Simulation summary

We ran MS1 on CuLaPdZn (No. 160) and found that its near-Fermi-level density of states (DOS, window half-width ≈ 0.2 eV) is 0.590 states/eV per atom and its ⟨vF⟩ is 5.140 10⁵ m/s.
When HfAg3S4 (P-43m) is calculated with PET-OMat-S (machine-learned potential), the G_VRH is 17.82 GPa, the E_VRH is 42.19 GPa, the single-crystal elastic constant C11 is 49.21 GPa, the single-crystal elastic constant C12 is 8.73 GPa, the single-crystal elastic constant C44 is 16.37 GPa and the Poisson's ratio (Hill) is 0.184.
When NbRu5 (P-62m) is calculated with PBEsol (remark: without LO-TO splitting), the highest Γ-point phonon frequency is 233 cm^-1.
When MnMo2W (No. 44) is calculated with optPBE-vdW, the V/N is 15 Å³ per atom.